PtPdNi2 [R-3m]; EAM (force field); bulk modulus 182 GPa